Relaxed structures from a DFT study of Hf at the (11-21)[1-100] symmetric tilt grain boundary in hcp Ru

They can include metastable forms and reference structures, such as a clean host or a free molecule. Learned potentials proposed many of the starting structures, and made any amorphous part.

A periodic cell (HfRu159), relaxed in r2SCAN with the first 28 atoms held:
160
Lattice="9.3673 0 0 -4.6836 8.9433 0 0 0 25.8807" pbc="T T T"
Ru 2.342 2.517 0
Ru 7.025 2.517 0
Ru 0 6.989 0
Ru 4.684 6.989 0
Ru 1.033 0.376 0.723
Ru 5.717 0.376 0.723
Ru -1.309 4.848 0.723
Ru 3.375 4.848 0.723
Ru 0.158 2.822 1.337
Ru 4.842 2.822 1.337
Ru -2.184 7.294 1.337
Ru 2.5 7.294 1.337
Ru 3.35 0.806 1.944
Ru 8.034 0.806 1.944
Ru 1.008 5.278 1.944
Ru 5.692 5.278 1.944
Ru 1.333 0.806 23.937
Ru 6.017 0.806 23.937
Ru -1.008 5.278 23.937
Ru 3.675 5.278 23.937
Ru -0.158 2.822 24.543
Ru 4.526 2.822 24.543
Ru -2.5 7.294 24.543
Ru 2.184 7.294 24.543
Ru 3.65 0.376 25.157
Ru 8.334 0.376 25.157
Ru 1.309 4.848 25.157
Ru 5.992 4.848 25.157
Ru 2.498 3.229 2.604
Ru 7.182 3.229 2.603
Ru 0.157 7.702 2.605
Ru 4.84 7.702 2.604
Ru 0.973 1.204 3.247
Ru 5.658 1.204 3.245
Ru -1.369 5.676 3.245
Ru 3.314 5.676 3.244
Ru 0.191 3.657 3.882
Ru 4.874 3.659 3.883
Ru -2.15 8.132 3.886
Ru 2.533 8.128 3.882
Ru 3.313 1.628 4.531
Ru 7.995 1.628 4.532
Ru 0.97 6.098 4.533
Ru 5.654 6.099 4.535
Ru 2.529 4.07 5.181
Ru 7.213 4.07 5.183
Ru 0.188 8.542 5.18
Ru 4.869 8.544 5.18
Ru 0.973 2.041 5.827
Ru 5.658 2.04 5.829
Ru -1.368 6.51 5.824
Ru 3.316 6.514 5.824
Ru 2.531 0.007 6.459
Ru 7.211 0.009 6.457
Ru 0.187 4.477 6.464
Ru 4.87 4.481 6.46
Ru 8.002 2.447 7.1
Ru 3.319 2.454 7.1
Ru 0.975 6.913 7.1
Ru 5.656 6.922 7.095
Ru 4.878 0.417 7.747
Ru -2.149 4.882 7.744
Ru 2.528 4.897 7.744
Ru 0.19 0.42 7.75
Ru 0.978 2.855 8.413
Ru 5.654 2.867 8.388
Ru -1.371 7.326 8.391
Ru 3.311 7.327 8.398
Ru 2.535 0.82 9.011
Ru 0.192 5.312 9.027
Ru 4.886 5.322 9.039
Ru 7.208 0.818 9.053
Ru -1.349 3.278 9.69
Ru 3.341 3.312 9.675
Ru 0.972 7.74 9.686
Ru -3.696 7.765 9.678
Ru 0.148 1.231 10.312
Ru 4.895 1.241 10.298
Ru -2.193 5.712 10.318
Ru 2.511 5.709 10.342
Ru 0.956 3.725 10.951
Ru 5.688 3.659 10.983
Ru -1.337 8.106 10.988
Ru 3.338 8.135 10.999
Ru 7.187 1.66 11.599
Ru 0.153 6.129 11.602
Ru 4.884 6.165 11.55
Hf 2.476 1.685 11.673
Ru -1.304 4.11 12.234
Ru 1.028 8.574 12.207
Ru 3.511 4.213 12.292
Ru -3.686 8.527 12.255
Ru -2.338 6.431 12.943
Ru -0.119 1.96 13.025
Ru 4.734 1.959 12.953
Ru 2.26 6.443 12.991
Ru 1.324 4.041 13.628
Ru 5.978 4.102 13.66
Ru -1.036 8.558 13.668
Ru 3.611 8.55 13.681
Ru 2.153 1.608 14.345
Ru 6.879 1.641 14.303
Ru -0.141 6.096 14.268
Ru 4.499 6.091 14.262
Ru 3.669 3.64 14.889
Ru -0.991 3.66 14.915
Ru -3.363 8.108 14.899
Ru 1.319 8.126 14.911
Ru 2.171 5.693 15.546
Ru -0.171 1.224 15.562
Ru 4.508 1.226 15.566
Ru -2.516 5.698 15.557
Ru 1.355 3.267 16.205
Ru 6.049 3.254 16.197
Ru -0.985 7.72 16.192
Ru 3.701 7.716 16.195
Ru -0.198 5.277 16.84
Ru 4.486 5.267 16.826
Ru 2.144 0.797 16.851
Ru 6.825 0.805 16.85
Ru -0.976 2.837 17.491
Ru 3.709 2.835 17.497
Ru -3.322 7.305 17.49
Ru 1.368 7.304 17.485
Ru -0.195 0.39 18.144
Ru 4.494 0.391 18.137
Ru -2.535 4.868 18.136
Ru 2.151 4.865 18.141
Ru 1.364 2.427 18.784
Ru 6.048 2.428 18.782
Ru -0.978 6.899 18.78
Ru 3.706 6.896 18.78
Ru -0.189 4.461 19.417
Ru 4.496 4.461 19.415
Ru -2.531 8.933 19.418
Ru 2.153 8.93 19.419
Ru -0.977 2.026 20.056
Ru 3.707 2.025 20.052
Ru -3.318 6.497 20.053
Ru 1.364 6.497 20.054
Ru 2.152 4.057 20.698
Ru 6.836 4.057 20.698
Ru -0.191 8.529 20.699
Ru 4.494 8.528 20.697
Ru 1.371 1.616 21.348
Ru 6.055 1.615 21.348
Ru -0.971 6.089 21.347
Ru 3.713 6.088 21.346
Ru -0.192 3.648 21.998
Ru 4.492 3.647 21.998
Ru -2.533 8.119 22
Ru 2.15 8.119 21.999
Ru 3.708 1.197 22.637
Ru 8.392 1.196 22.636
Ru 1.367 5.668 22.636
Ru 6.05 5.668 22.635
Ru 2.184 3.224 23.276
Ru 6.868 3.224 23.276
Ru -0.158 7.696 23.276
Ru 4.525 7.695 23.276

A periodic cell (HfRu159), relaxed in r2SCAN with the first 28 atoms held:
160
Lattice="9.3673 0 0 -4.6836 8.9433 0 0 0 25.8807" pbc="T T T"
Ru 2.342 2.517 0
Ru 7.025 2.517 0
Ru 0 6.989 0
Ru 4.684 6.989 0
Ru 1.033 0.376 0.723
Ru 5.717 0.376 0.723
Ru -1.309 4.848 0.723
Ru 3.375 4.848 0.723
Ru 0.158 2.822 1.337
Ru 4.842 2.822 1.337
Ru -2.184 7.294 1.337
Ru 2.5 7.294 1.337
Ru 3.35 0.806 1.944
Ru 8.034 0.806 1.944
Ru 1.008 5.278 1.944
Ru 5.692 5.278 1.944
Ru 1.333 0.806 23.937
Ru 6.017 0.806 23.937
Ru -1.008 5.278 23.937
Ru 3.675 5.278 23.937
Ru -0.158 2.822 24.543
Ru 4.526 2.822 24.543
Ru -2.5 7.294 24.543
Ru 2.184 7.294 24.543
Ru 3.65 0.376 25.157
Ru 8.334 0.376 25.157
Ru 1.309 4.848 25.157
Ru 5.992 4.848 25.157
Ru 2.494 3.221 2.603
Ru 7.178 3.222 2.605
Ru 0.153 7.693 2.604
Ru 4.836 7.693 2.604
Ru 0.969 1.192 3.246
Ru 5.653 1.192 3.247
Ru -1.372 5.662 3.246
Ru 3.311 5.662 3.244
Ru 0.184 3.642 3.884
Ru 4.868 3.643 3.881
Ru -2.157 8.114 3.881
Ru 2.526 8.114 3.881
Ru 3.305 1.607 4.533
Ru 7.988 1.609 4.536
Ru 0.963 6.079 4.534
Ru 5.648 6.08 4.534
Ru 2.522 4.047 5.181
Ru 7.205 4.046 5.18
Ru 0.179 8.517 5.182
Ru 4.863 8.517 5.184
Ru 0.967 2.014 5.824
Ru 5.648 2.012 5.823
Ru -1.376 6.484 5.825
Ru 3.306 6.484 5.827
Ru 0.177 4.449 6.462
Ru 4.859 4.448 6.466
Ru -2.167 8.923 6.461
Ru 2.518 8.92 6.46
Ru 3.304 2.412 7.095
Ru 7.986 2.411 7.1
Ru 0.963 6.881 7.1
Ru 5.648 6.883 7.099
Ru 0.18 0.379 7.738
Ru 4.86 0.372 7.744
Ru 2.52 4.849 7.747
Ru -2.164 4.857 7.747
Ru 0.959 2.819 8.396
Ru 5.642 2.816 8.393
Ru -1.38 7.298 8.393
Ru 3.304 7.284 8.391
Ru 2.522 0.783 9.046
Ru 7.208 0.775 9.041
Ru 4.868 5.26 9.038
Ru 0.175 5.253 9.056
Ru -1.381 3.212 9.649
Ru 3.318 3.219 9.698
Ru -3.728 7.713 9.682
Ru 0.966 7.712 9.665
Ru 0.148 1.211 10.323
Ru 4.847 1.188 10.316
Ru -2.2 5.694 10.32
Ru 2.49 5.678 10.323
Ru 1.014 3.612 10.958
Ru 5.626 3.595 10.954
Ru -1.354 8.086 11
Ru 3.352 8.076 10.984
Ru 2.49 1.59 11.626
Ru 7.187 1.55 11.621
Ru 4.853 6.043 11.604
Ru 0.202 6.128 11.56
Ru 3.356 4.061 12.221
Ru -3.697 8.533 12.177
Ru 1.019 8.531 12.219
Hf -1.278 4.065 12.306
Ru 0.109 1.896 12.919
Ru 4.701 1.94 12.911
Ru 2.349 6.425 12.949
Ru -2.409 6.499 12.989
Ru 5.87 4.142 13.627
Ru 3.616 8.612 13.645
Ru 1.347 4.112 13.697
Ru -1.015 8.593 13.675
Ru 2.222 1.684 14.318
Ru 6.875 1.725 14.286
Ru -0.156 6.131 14.271
Ru 4.538 6.203 14.298
Ru 3.678 3.706 14.917
Ru -3.337 8.18 14.903
Ru 1.336 8.175 14.884
Ru -0.979 3.695 14.969
Ru -2.498 5.745 15.539
Ru -0.149 1.266 15.558
Ru 4.547 1.271 15.562
Ru 2.173 5.755 15.565
Ru 1.366 3.303 16.202
Ru 6.051 3.307 16.201
Ru -0.968 7.777 16.193
Ru 3.711 7.782 16.201
Ru 2.16 0.847 16.841
Ru 6.844 0.851 16.83
Ru -0.18 5.336 16.849
Ru 4.496 5.322 16.837
Ru -0.962 2.875 17.497
Ru 3.725 2.878 17.497
Ru -3.302 7.342 17.479
Ru 1.379 7.351 17.488
Ru -0.178 0.43 18.139
Ru 4.502 0.431 18.138
Ru -2.526 4.903 18.142
Ru 2.161 4.904 18.14
Ru 1.377 2.461 18.788
Ru 6.058 2.46 18.78
Ru -0.969 6.933 18.785
Ru 3.719 6.935 18.783
Ru 2.163 0.017 19.419
Ru 6.848 0.02 19.418
Ru -0.179 4.491 19.423
Ru 4.505 4.491 19.42
Ru -0.967 2.052 20.054
Ru 3.715 2.052 20.055
Ru -3.311 6.524 20.053
Ru 1.373 6.525 20.053
Ru 2.16 4.082 20.699
Ru 6.843 4.081 20.696
Ru -0.182 8.553 20.698
Ru 4.501 8.552 20.697
Ru 1.377 1.636 21.346
Ru 6.061 1.637 21.347
Ru -0.965 6.108 21.347
Ru 3.719 6.108 21.347
Ru -0.188 3.663 22
Ru 4.496 3.662 21.999
Ru -2.53 8.136 21.998
Ru 2.154 8.136 21.997
Ru 3.713 1.208 22.637
Ru 8.396 1.208 22.637
Ru 1.372 5.681 22.636
Ru 6.055 5.68 22.636
Ru 2.185 3.231 23.277
Ru 6.869 3.232 23.277
Ru -0.157 7.703 23.277
Ru 4.527 7.702 23.277

A periodic cell (HfRu159), relaxed in r2SCAN with the first 28 atoms held:
160
Lattice="9.3673 0 0 -4.6836 8.9433 0 0 0 25.8807" pbc="T T T"
Ru 2.342 2.517 0
Ru 7.025 2.517 0
Ru 0 6.989 0
Ru 4.684 6.989 0
Ru 1.033 0.376 0.723
Ru 5.717 0.376 0.723
Ru -1.309 4.848 0.723
Ru 3.375 4.848 0.723
Ru 0.158 2.822 1.337
Ru 4.842 2.822 1.337
Ru -2.184 7.294 1.337
Ru 2.5 7.294 1.337
Ru 3.35 0.806 1.944
Ru 8.034 0.806 1.944
Ru 1.008 5.278 1.944
Ru 5.692 5.278 1.944
Ru 1.333 0.806 23.937
Ru 6.017 0.806 23.937
Ru -1.008 5.278 23.937
Ru 3.675 5.278 23.937
Ru -0.158 2.822 24.543
Ru 4.526 2.822 24.543
Ru -2.5 7.294 24.543
Ru 2.184 7.294 24.543
Ru 3.65 0.376 25.157
Ru 8.334 0.376 25.157
Ru 1.309 4.848 25.157
Ru 5.992 4.848 25.157
Ru 2.497 3.234 2.604
Ru 7.18 3.234 2.602
Ru 0.156 7.706 2.602
Ru 4.84 7.705 2.604
Ru 0.969 1.212 3.249
Ru 5.654 1.209 3.244
Ru -1.37 5.683 3.246
Ru 3.312 5.68 3.246
Ru 0.188 3.666 3.877
Ru 4.873 3.666 3.881
Ru -2.154 8.138 3.884
Ru 2.531 8.137 3.883
Ru 3.311 1.641 4.532
Ru 7.992 1.638 4.532
Ru 0.967 6.109 4.53
Ru 5.651 6.109 4.534
Ru 2.528 4.085 5.187
Ru 7.211 4.084 5.187
Ru 0.185 8.558 5.18
Ru 4.868 8.552 5.178
Ru 0.968 2.051 5.819
Ru 5.655 2.054 5.821
Ru -1.371 6.53 5.826
Ru 3.312 6.524 5.833
Ru 2.526 0.029 6.46
Ru 7.209 0.021 6.465
Ru 0.181 4.502 6.458
Ru 4.865 4.495 6.46
Ru 3.314 2.47 7.109
Ru 7.993 2.468 7.104
Ru 0.978 6.945 7.091
Ru 5.652 6.931 7.095
Ru 0.189 0.434 7.742
Ru 4.873 0.432 7.746
Ru -2.154 4.917 7.739
Ru 2.526 4.904 7.769
Ru 0.974 2.872 8.362
Ru 5.66 2.867 8.398
Ru -1.383 7.372 8.394
Ru 3.313 7.359 8.388
Ru 4.87 5.323 9.046
Ru 0.175 5.362 9.016
Ru 7.221 0.842 9.052
Ru 2.529 0.861 9.052
Ru -1.399 3.304 9.661
Ru 3.348 3.292 9.68
Ru -3.692 7.775 9.667
Ru 0.976 7.765 9.69
Ru 0.151 1.234 10.316
Ru 4.85 1.268 10.331
Ru -2.185 5.743 10.338
Ru 2.539 5.787 10.32
Hf 1.018 3.708 11.029
Ru 5.693 3.698 10.991
Ru -1.358 8.193 10.966
Ru 3.346 8.173 11.012
Ru 2.551 1.631 11.636
Ru 7.216 1.699 11.573
Ru 0.085 6.243 11.604
Ru 4.869 6.189 11.57
Ru -3.647 8.604 12.229
Ru 1.087 8.631 12.245
Ru -1.302 4.127 12.266
Ru 3.547 4.185 12.342
Ru -0.07 1.914 13.012
Ru 4.665 1.945 12.985
Ru -2.377 6.439 12.967
Ru 2.253 6.411 12.969
Ru 1.34 4.034 13.713
Ru 5.967 4.054 13.662
Ru -1.013 8.529 13.67
Ru 3.634 8.504 13.67
Ru 2.18 1.589 14.285
Ru 6.874 1.601 14.277
Ru -0.157 6.055 14.26
Ru 4.499 6.061 14.269
Ru -0.99 3.62 14.91
Ru 3.674 3.62 14.909
Ru -3.352 8.087 14.896
Ru 1.323 8.09 14.898
Ru -2.517 5.669 15.549
Ru -0.166 1.191 15.566
Ru 4.517 1.197 15.568
Ru 2.176 5.684 15.566
Ru 1.365 3.221 16.212
Ru 6.058 3.223 16.204
Ru -0.977 7.69 16.184
Ru 3.711 7.691 16.197
Ru 2.153 0.78 16.84
Ru 6.834 0.778 16.837
Ru 4.494 5.247 16.837
Ru -0.194 5.253 16.843
Ru -0.974 2.813 17.491
Ru 3.715 2.81 17.502
Ru -3.312 7.285 17.485
Ru 1.37 7.284 17.491
Ru -0.187 0.371 18.138
Ru 4.496 0.37 18.137
Ru -2.529 4.847 18.137
Ru 2.155 4.846 18.143
Ru 1.37 2.409 18.781
Ru 6.054 2.408 18.78
Ru -0.974 6.881 18.78
Ru 3.711 6.88 18.781
Ru -0.184 4.445 19.414
Ru 4.5 4.445 19.417
Ru -2.527 8.915 19.417
Ru 2.159 8.916 19.417
Ru -0.972 2.011 20.055
Ru 3.711 2.01 20.054
Ru -3.315 6.482 20.053
Ru 1.369 6.483 20.055
Ru 2.155 4.044 20.699
Ru 6.838 4.044 20.698
Ru -0.187 8.516 20.698
Ru 4.497 8.516 20.699
Ru 1.373 1.605 21.349
Ru 6.058 1.606 21.348
Ru -0.968 6.077 21.346
Ru 3.715 6.078 21.347
Ru -0.188 3.639 21.999
Ru 4.495 3.639 21.999
Ru -2.53 8.111 21.997
Ru 2.152 8.111 21.999
Ru 3.71 1.19 22.636
Ru 8.393 1.19 22.635
Ru 1.368 5.662 22.635
Ru 6.052 5.662 22.635
Ru 2.186 3.22 23.276
Ru 6.869 3.22 23.275
Ru -0.156 7.691 23.275
Ru 4.528 7.691 23.275

A periodic cell (HfRu159), relaxed in r2SCAN with the first 28 atoms held:
160
Lattice="9.3673 0 0 -4.6836 8.9433 0 0 0 25.8807" pbc="T T T"
Ru 2.342 2.517 0
Ru 7.025 2.517 0
Ru 0 6.989 0
Ru 4.684 6.989 0
Ru 1.033 0.376 0.723
Ru 5.717 0.376 0.723
Ru -1.309 4.848 0.723
Ru 3.375 4.848 0.723
Ru 0.158 2.822 1.337
Ru 4.842 2.822 1.337
Ru -2.184 7.294 1.337
Ru 2.5 7.294 1.337
Ru 3.35 0.806 1.944
Ru 8.034 0.806 1.944
Ru 1.008 5.278 1.944
Ru 5.692 5.278 1.944
Ru 1.333 0.806 23.937
Ru 6.017 0.806 23.937
Ru -1.008 5.278 23.937
Ru 3.675 5.278 23.937
Ru -0.158 2.822 24.543
Ru 4.526 2.822 24.543
Ru -2.5 7.294 24.543
Ru 2.184 7.294 24.543
Ru 3.65 0.376 25.157
Ru 8.334 0.376 25.157
Ru 1.309 4.848 25.157
Ru 5.992 4.848 25.157
Ru 2.498 3.227 2.603
Ru 7.181 3.227 2.604
Ru 0.156 7.699 2.603
Ru 4.839 7.698 2.602
Ru 0.973 1.2 3.244
Ru 5.657 1.199 3.243
Ru -1.368 5.671 3.244
Ru 3.315 5.671 3.244
Ru 0.191 3.653 3.881
Ru 4.875 3.652 3.881
Ru -2.15 8.125 3.883
Ru 2.534 8.126 3.882
Ru 3.313 1.623 4.533
Ru 7.997 1.623 4.535
Ru 0.971 6.094 4.532
Ru 5.654 6.093 4.533
Ru 2.531 4.064 5.183
Ru 7.215 4.064 5.183
Ru 0.189 8.535 5.181
Ru 4.873 8.536 5.183
Ru 0.975 2.032 5.82
Ru 5.659 2.033 5.824
Ru -1.367 6.503 5.827
Ru 3.318 6.504 5.827
Ru 2.53 -0.001 6.457
Ru 7.212 0.001 6.461
Ru 0.186 4.471 6.459
Ru 4.871 4.47 6.462
Ru 3.319 2.435 7.1
Ru 8.001 2.436 7.098
Ru 0.978 6.91 7.094
Ru 5.662 6.906 7.095
Ru 0.199 0.404 7.738
Ru 4.881 0.404 7.737
Ru -2.147 4.873 7.749
Ru 2.535 4.878 7.74
Ru 5.661 2.846 8.392
Ru 0.976 2.858 8.386
Ru -1.363 7.316 8.391
Ru 3.318 7.32 8.39
Ru 2.54 0.812 9.049
Ru 7.225 0.816 9.044
Ru 0.192 5.299 9.037
Ru 4.88 5.286 9.04
Ru -1.359 3.264 9.702
Ru 3.319 3.272 9.676
Ru -3.705 7.729 9.681
Ru 0.986 7.734 9.682
Ru 0.18 1.226 10.268
Ru 4.848 1.233 10.321
Ru -2.176 5.722 10.308
Ru 2.512 5.727 10.32
Ru 1.025 3.675 10.961
Ru 5.694 3.672 10.982
Ru -1.315 8.114 10.987
Ru 3.368 8.148 10.993
Ru 2.563 1.627 11.553
Ru 7.148 1.631 11.596
Ru 0.194 6.1 11.604
Ru 4.835 6.107 11.598
Ru 3.363 4.083 12.205
Ru -1.349 4.151 12.184
Ru -3.623 8.541 12.221
Ru 1.038 8.55 12.232
Hf -0.001 1.977 12.941
Ru 4.682 1.959 12.94
Ru 2.383 6.432 12.904
Ru -2.383 6.432 12.973
Ru -1.042 8.551 13.648
Ru 5.998 4.086 13.674
Ru 1.343 4.154 13.696
Ru 3.618 8.542 13.659
Ru 2.216 1.633 14.283
Ru 6.8 1.629 14.327
Ru -0.2 6.102 14.279
Ru 4.527 6.11 14.285
Ru -1.029 3.676 14.92
Ru 3.67 3.673 14.899
Ru 1.313 8.116 14.894
Ru -3.371 8.15 14.888
Ru -0.183 1.227 15.613
Ru 4.517 1.234 15.56
Ru -2.513 5.729 15.559
Ru 2.175 5.722 15.572
Ru 1.357 3.266 16.179
Ru 6.046 3.275 16.205
Ru -0.988 7.737 16.2
Ru 3.703 7.731 16.2
Ru 2.14 0.817 16.836
Ru 6.824 0.812 16.831
Ru -0.195 5.3 16.843
Ru 4.484 5.286 16.841
Ru 3.704 2.846 17.488
Ru -0.979 2.86 17.495
Ru -3.321 7.321 17.49
Ru 1.361 7.317 17.489
Ru -0.2 0.404 18.143
Ru 4.485 0.405 18.145
Ru -2.537 4.879 18.141
Ru 2.146 4.874 18.132
Ru 1.364 2.438 18.782
Ru 6.046 2.437 18.781
Ru -0.98 6.912 18.786
Ru 3.703 6.907 18.786
Ru 2.154 0.001 19.419
Ru -0.188 4.47 19.422
Ru 4.494 4.469 19.418
Ru 2.152 8.941 19.423
Ru -0.978 2.034 20.06
Ru 3.706 2.035 20.056
Ru -3.321 6.506 20.053
Ru 1.364 6.505 20.053
Ru 2.15 4.064 20.698
Ru 6.834 4.065 20.698
Ru -0.191 8.536 20.7
Ru 4.492 8.537 20.698
Ru 1.369 1.623 21.346
Ru 6.053 1.624 21.348
Ru -0.973 6.095 21.348
Ru 3.712 6.093 21.347
Ru -0.193 3.653 21.999
Ru 4.491 3.652 21.999
Ru -2.535 8.126 21.998
Ru 2.149 8.125 21.997
Ru 3.708 1.2 22.637
Ru 8.392 1.201 22.637
Ru 1.367 5.672 22.637
Ru 6.05 5.672 22.637
Ru 2.183 3.227 23.277
Ru 6.866 3.227 23.277
Ru -0.159 7.698 23.277
Ru 4.525 7.697 23.278

A periodic cell (HfRu159), relaxed in r2SCAN with the first 28 atoms held:
160
Lattice="9.3673 0 0 -4.6836 8.9433 0 0 0 25.8807" pbc="T T T"
Ru 2.342 2.517 0
Ru 7.025 2.517 0
Ru 0 6.989 0
Ru 4.684 6.989 0
Ru 1.033 0.376 0.723
Ru 5.717 0.376 0.723
Ru -1.309 4.848 0.723
Ru 3.375 4.848 0.723
Ru 0.158 2.822 1.337
Ru 4.842 2.822 1.337
Ru -2.184 7.294 1.337
Ru 2.5 7.294 1.337
Ru 3.35 0.806 1.944
Ru 8.034 0.806 1.944
Ru 1.008 5.278 1.944
Ru 5.692 5.278 1.944
Ru 1.333 0.806 23.937
Ru 6.017 0.806 23.937
Ru -1.008 5.278 23.937
Ru 3.675 5.278 23.937
Ru -0.158 2.822 24.543
Ru 4.526 2.822 24.543
Ru -2.5 7.294 24.543
Ru 2.184 7.294 24.543
Ru 3.65 0.376 25.157
Ru 8.334 0.376 25.157
Ru 1.309 4.848 25.157
Ru 5.992 4.848 25.157
Ru 2.497 3.23 2.605
Ru 7.182 3.229 2.603
Ru 0.156 7.7 2.603
Ru 4.841 7.702 2.607
Ru 0.973 1.203 3.24
Ru 5.656 1.204 3.243
Ru -1.369 5.675 3.245
Ru 3.315 5.675 3.247
Ru 0.189 3.657 3.879
Ru 4.872 3.658 3.882
Ru -2.152 8.13 3.881
Ru 2.53 8.132 3.879
Ru 3.31 1.629 4.536
Ru 7.993 1.629 4.536
Ru 0.968 6.103 4.529
Ru 5.653 6.098 4.528
Ru 2.528 4.075 5.182
Ru 7.213 4.07 5.187
Ru 0.186 8.543 5.179
Ru 4.874 8.54 5.177
Ru 0.973 2.047 5.824
Ru 5.658 2.042 5.824
Ru -1.37 6.508 5.831
Ru 3.314 6.518 5.827
Ru 2.53 0.012 6.466
Ru 7.208 0.013 6.467
Ru 0.176 4.492 6.454
Ru 4.869 4.477 6.459
Ru 8.001 2.443 7.115
Ru 3.314 2.455 7.096
Ru 0.975 6.916 7.1
Ru 5.655 6.917 7.099
Ru 0.18 0.406 7.714
Ru 4.873 0.404 7.743
Ru -2.155 4.894 7.734
Ru 2.542 4.906 7.748
Ru 0.983 2.897 8.363
Ru 5.65 2.862 8.393
Ru -1.372 7.32 8.398
Ru 3.315 7.335 8.406
Ru 2.569 0.823 9.027
Ru 7.192 0.822 9.027
Ru 4.864 5.289 9.046
Ru 0.197 5.287 9.06
Ru -1.394 3.321 9.678
Ru 3.307 3.28 9.697
Ru -3.692 7.704 9.677
Ru 0.98 7.75 9.697
Ru 4.835 1.258 10.332
Ru -2.181 5.729 10.343
Ru 2.518 5.723 10.319
Hf 0.184 1.253 10.374
Ru 1.035 3.739 11.024
Ru 5.681 3.689 10.989
Ru 3.309 8.092 11.02
Ru -1.346 8.158 10.976
Ru 2.563 1.651 11.621
Ru 7.102 1.696 11.644
Ru 0.136 6.161 11.608
Ru 4.862 6.154 11.606
Ru -1.291 4.107 12.216
Ru 3.396 4.126 12.24
Ru 1.042 8.575 12.243
Ru -3.587 8.558 12.313
Ru 4.724 1.965 12.934
Ru -2.308 6.397 12.939
Ru 2.295 6.423 12.978
Ru -0.11 1.968 13.051
Ru 1.302 4.067 13.665
Ru 6.004 4.092 13.675
Ru 3.64 8.536 13.672
Ru -1.055 8.565 13.657
Ru 2.134 1.609 14.276
Ru 6.879 1.632 14.288
Ru -0.15 6.105 14.288
Ru 4.505 6.089 14.284
Ru 3.667 3.627 14.883
Ru -1.014 3.659 14.92
Ru -3.356 8.106 14.914
Ru 1.332 8.123 14.907
Ru 2.185 5.688 15.549
Ru -0.163 1.219 15.576
Ru 4.5 1.222 15.567
Ru -2.508 5.694 15.57
Ru 6.043 3.247 16.193
Ru 1.366 3.254 16.202
Ru -0.98 7.721 16.195
Ru 3.7 7.721 16.201
Ru 2.153 0.799 16.836
Ru 6.824 0.8 16.846
Ru -0.193 5.276 16.845
Ru 4.489 5.271 16.834
Ru -0.974 2.833 17.492
Ru 3.709 2.834 17.491
Ru -3.317 7.304 17.494
Ru 1.37 7.302 17.488
Ru -0.194 0.391 18.144
Ru 4.492 0.392 18.134
Ru -2.533 4.864 18.137
Ru 2.153 4.862 18.14
Ru 1.366 2.424 18.78
Ru 6.05 2.427 18.783
Ru -0.977 6.898 18.783
Ru 3.709 6.895 18.782
Ru -0.186 4.459 19.419
Ru 4.497 4.459 19.418
Ru -2.53 8.931 19.42
Ru 2.156 8.93 19.417
Ru -0.976 2.024 20.057
Ru 3.709 2.023 20.053
Ru -3.317 6.495 20.056
Ru 1.366 6.496 20.054
Ru 2.153 4.056 20.698
Ru 6.837 4.056 20.699
Ru -0.189 8.528 20.698
Ru 4.495 8.526 20.699
Ru 1.371 1.616 21.348
Ru 6.055 1.615 21.346
Ru -0.969 6.087 21.347
Ru 3.713 6.087 21.348
Ru -0.191 3.647 21.999
Ru 4.493 3.646 21.998
Ru -2.532 8.119 21.998
Ru 2.15 8.118 21.998
Ru 3.709 1.196 22.636
Ru 8.393 1.195 22.637
Ru 1.367 5.667 22.637
Ru 6.051 5.668 22.636
Ru 2.184 3.224 23.276
Ru 6.868 3.223 23.276
Ru -0.158 7.695 23.276
Ru 4.526 7.695 23.277
